First-principles data

CsBi5S8 [C2/m, #12] by r2SCAN+rVV10 => nearest neighbours (Bi–S) 2.74 Å, nearest neighbours (Cs–S) 3.72 Å
C22H26N4O2S2 [P-1] by r2SCAN+rVV10 => nearest neighbours (H–N) 1.02 Å, nearest neighbours (C–H) 1.08 Å, nearest neighbours (C–O) 1.23 Å, nearest neighbours (C–N) 1.33 Å, nearest neighbours (C–C) 1.39 Å, nearest neighbours (C–S) 1.68 Å
Al2SnO(BO3)2 [R32] by r2SCAN => nearest neighbours (B–O) 1.37 Å, nearest neighbours (Al–O) 1.68 Å, nearest neighbours (Sn–O) 2.54 Å
Li3AgPu2Se6 [C2/m, #12] by r2SCAN => nearest neighbours (Li–Se) 2.73 Å, nearest neighbours (Pu–Se) 2.82 Å, nearest neighbours (Ag–Se) 2.89 Å
Ac4TiO4Se4 [C2/m, #12] by r2SCAN => nearest neighbours (Ti–O) 1.88 Å, nearest neighbours (Ac–O) 2.44 Å, nearest neighbours (Ti–Se) 2.71 Å, nearest neighbours (Ac–Se) 3.19 Å
BaTe3O7 [P2_1/c, #14] by r2SCAN => nearest neighbours (Te–O) 1.84 Å, nearest neighbours (Ba–O) 2.78 Å
WMnFe [R-3m, #166] by r2SCAN => nearest neighbours (Fe–Fe) 2.28 Å, nearest neighbours (Mn–Mn) 2.37 Å, nearest neighbours (Mn–Fe) 2.40 Å, nearest neighbours (W–Fe) 2.76 Å, nearest neighbours (W–Mn) 2.77 Å
VW4O12 [Fmmm] by r2SCAN+U => nearest neighbours (W–O) 1.89 Å, nearest neighbours (V–O) 2.22 Å
BaPd9Ge2 [I41/amd] by r2SCAN => nearest neighbours (Pd–Ge) 2.57 Å, nearest neighbours (Ba–Pd) 3.36 Å
Li3HF2 [P3m1, #156] by r2SCAN => nearest neighbours (Li–F) 1.85 Å, nearest neighbours (Li–H) 1.86 Å
NiAuIn2 [Imm2] by r2SCAN => nearest neighbours (Ni–In) 2.61 Å, nearest neighbours (Ni–Au) 2.74 Å
Ca3In2Sn3 [Cmcm, #63] by r2SCAN => nearest neighbours (In–Sn) 2.95 Å, nearest neighbours (Ca–Sn) 3.27 Å
Mn2Pd9Al [P4/mmm, #123] by r2SCAN => nearest neighbours (Pd–Al) 2.72 Å, nearest neighbours (Pd–Pd) 2.72 Å, nearest neighbours (Mn–Pd) 2.76 Å
Cu2Cd3P10 [R3m, #160] by r2SCAN => nearest neighbours (P–P) 2.19 Å, nearest neighbours (Cu–P) 2.30 Å, nearest neighbours (Cd–P) 2.56 Å
RbCrP2Se4S3 [C2] by r2SCAN+rVV10 => nearest neighbours (P–S) 2.03 Å, nearest neighbours (P–Se) 2.18 Å, nearest neighbours (Cr–S) 2.41 Å, nearest neighbours (Rb–S) 3.34 Å
TcSeS [F-43m, #216] by r2SCAN => nearest neighbours (Tc–S) 2.30 Å, nearest neighbours (Tc–Se) 2.63 Å
ordered Sr0.5Ca0.5NpO4 [P2/c, #13] by r2SCAN => nearest neighbours (Np–O) 1.95 Å, nearest neighbours (Ca–O) 2.39 Å, nearest neighbours (Sr–O) 2.52 Å
ScHfNi4 [F-43m, #216] by r2SCAN => nearest neighbours (Ni–Ni) 2.42 Å, nearest neighbours (Hf–Ni) 2.84 Å, nearest neighbours (Sc–Ni) 2.84 Å
CsGaSbH [P3m1] by r2SCAN+rVV10 => nearest neighbours (Ga–H) 1.62 Å, nearest neighbours (Ga–Sb) 2.69 Å, nearest neighbours (Cs–H) 2.80 Å
Sr2Pd3Zn5 [Ibam] by r2SCAN => nearest neighbours (Pd–Zn) 2.53 Å, nearest neighbours (Sr–Zn) 3.32 Å
Ba2MgAg3Ga4 [P-4m2, #115] by r2SCAN => nearest neighbours (Ag–Ga) 2.70 Å, nearest neighbours (Mg–Ga) 2.75 Å, nearest neighbours (Ba–Ag) 3.55 Å
Hf2WAl3 [R-3m, #166] by r2SCAN => nearest neighbours (Al–Al) 2.63 Å, nearest neighbours (W–Al) 2.66 Å, nearest neighbours (Hf–W) 3.08 Å
HfTa6Mo2 [C2/m, #12] by r2SCAN => nearest neighbours (Ta–Mo) 2.73 Å, nearest neighbours (Hf–Mo) 2.89 Å
V3O(PO4)3 [P2_1/m, #11] by r2SCAN+U => nearest neighbours (P–O) 1.51 Å, nearest neighbours (V–O) 1.78 Å
BaWTeO5F2 [P21/c] by r2SCAN => nearest neighbours (W–O) 1.75 Å, nearest neighbours (Te–O) 1.92 Å, nearest neighbours (W–F) 2.09 Å, nearest neighbours (Ba–F) 2.65 Å
Li2TbSbSe4 [P2/m, #10] by r2SCAN => nearest neighbours (Li–Se) 2.83 Å, nearest neighbours (Sb–Se) 2.86 Å, nearest neighbours (Tb–Se) 2.87 Å
Rb2InPuCl6 [P2_1/c, #14] by r2SCAN+U => nearest neighbours (Pu–Cl) 2.72 Å, nearest neighbours (In–Cl) 3.12 Å, nearest neighbours (Rb–Cl) 3.28 Å
Cu2MgAlSe4 [I-42m, #121] by r2SCAN => nearest neighbours (Al–Se) 2.40 Å, nearest neighbours (Cu–Se) 2.41 Å, nearest neighbours (Mg–Se) 2.56 Å
NbBeSi [Pnma, #62] by r2SCAN => nearest neighbours (Be–Si) 2.21 Å, nearest neighbours (Nb–Be) 2.62 Å
C15H14O3 [Pc, #7] by r2SCAN+rVV10 => nearest neighbours (C–H) 1.08 Å, nearest neighbours (C–O) 1.24 Å, nearest neighbours (C–C) 1.37 Å
LaYPd4Si4 [P4/mmm, #123] by r2SCAN => nearest neighbours (Si–Si) 2.33 Å, nearest neighbours (Pd–Si) 2.45 Å, nearest neighbours (Y–Si) 3.20 Å, nearest neighbours (La–Si) 3.22 Å
Ba3CuAu3 [Imm2, #44] by r2SCAN => nearest neighbours (Cu–Au) 2.58 Å, nearest neighbours (Au–Au) 2.98 Å, nearest neighbours (Ba–Cu) 3.25 Å, nearest neighbours (Ba–Au) 3.31 Å